DFT results

## orthorhombic InB4N5 (No. 44)
PET-OMat-S (machine-learned potential) results
remark: without LO-TO splitting
ω_max(Γ): 1099 cm⁻¹